Computed values

Crystal, Case, Functional, Remark, Result
clean Ge(100)-p(2×2) with buckled dimers, "reaction WF5* → WF4* + F* (further dissociation; following WF6 → WF5* + F*; the grafted W is bonded to one Ge of the surface), surface cell area 1.28 nm²", r2SCAN+rVV10, not checked against measurements, "reaction energy (negative = exothermic) 0.23 eV; energy of reaction to the product, lowest-energy site found 0.12 eV"
elementary step MoCl5(ads) + SiCl3(ads) → MoCl4(ads) + SiCl4(ads) on Si-terminated hexagonal MoSi2(10-11), -, optB88-vdW//rev-vdW-DF2, this method puts whole depositions too far uphill; the surface itself rearranges, "energy change of the surface reaction, each species adsorbed on its own 0.20 eV"
NH3 + F → NH2 + HF reaction with all species adsorbed on Si/Ti-terminated Ti5Si3(0001), -, r2SCAN+rVV10//rev-vdW-DF2, "not checked against measurements; run without spin, with rev-vdW-DF2's change with spin added; the program warned about an electronic state", "energy change of the surface reaction, each species adsorbed on its own 1.86 eV"
reaction Ni(tmeda)Cl2* → Ni(CH3N(CH3)CH2CHN(CH3)CH3)Cl2* + H* on Al-terminated NiAl(100), tmeda: tetramethylethylenediamine, r2SCAN+rVV10//rev-vdW-DF2, "this method puts whole depositions too far uphill; may be bound too weakly, as this method favours another spin", "energy change of the surface reaction, each species adsorbed on its own -0.36 eV"
"CH2NH* → CHNH* + H* on η2-CuAl(001) (Al/Cu-terminated, axis convention b < c < a)", -, optB88-vdW//rev-vdW-DF2, not checked against measurements, "energy change of the surface reaction, each species adsorbed on its own 0.43 eV"
reaction HCl* → Cl* + H* on Si-terminated IrSi(011) (axes b < a < c) precovered with 5.1 OH per nm², 1.57 nm² surface supercell, r2SCAN+rVV10//rev-vdW-DF2, not checked against measurements, "energy change of the surface reaction, each species adsorbed on its own -0.88 eV"
reaction Rh(acac)(cod)* + O* → Rh(acac)* + cyclo[CH(O)CH2CH2CHCHCH2CH2CH]* on Rh(211), "acac: acetylacetonate, cod: 1,5-cyclooctadiene", rev-vdW-DF2, this method puts whole depositions too far uphill, "energy change of the surface reaction, each species adsorbed on its own 0.16 eV"
CH3CH2OH* → CH2CH2OH* + H* on Mo(110) already carrying 5.3 × 10¹⁴ I adatoms/cm², 1.12 nm² surface supercell, optB88-vdW//rev-vdW-DF2, "not checked against measurements; the layer rearranges into a higher form than its reference, and a lower one may exist", "energy change of the surface reaction, each species adsorbed on its own 0.25 eV"
surface reaction PtF5_ads → PtF4_ads + F_ads on single-crystal Pt(111), -, r2SCAN+rVV10//rev-vdW-DF2, this method puts whole depositions too far uphill, "energy change of the surface reaction, each species adsorbed on its own -0.53 eV"
"otherwise clean Si(001)-2×1, strained by −3.0% in its plane", "reaction SiH2Cl* → SiH2* + Cl* (decomposition of an adsorbed fragment; the group's Cl moves to a surface Si atom that is three or more bonds from its site, and its Si atom bonds to a surface Si atom that is two bonds from its site) at the two atoms of one dimer (Si-SiH2Cl and Si-Cl), 2.22 nm² cell", HSE06-D3(BJ)//r2SCAN+rVV10, "not checked against measurements; a state with two lone dangling bonds may have a lower, spin-polarized form; the reference surface relaxed to a lower form", reaction energy (negative = exothermic) -0.45 eV
the reaction O3* → O2* + O* on Ru(10-15) precovered with 1.2 dmpd per nm², "1.69 nm² cell, dmpd: 2,4-dimethylpentadienyl", RPBE//rev-vdW-DF2, not checked against measurements; an adsorbed state may be short-lived; it may split as it lands, "energy change of the surface reaction, each species adsorbed on its own -3.32 eV"
reaction Hf(cyclo[CCHCHCHCH])CpCl* → Hf(cyclo[CCHCHCHCH])Cl* + (Cp)* on Hf/N-terminated HfN(100), -, r2SCAN+rVV10//rev-vdW-DF2, this method puts whole depositions too far uphill, "energy change of the surface reaction, each species adsorbed on its own 0.12 eV"